Computed values

With LDA, we obtain for berndtite (SnS2) in P-3m1, No. 164 a volume of 21.8 Å³/atom.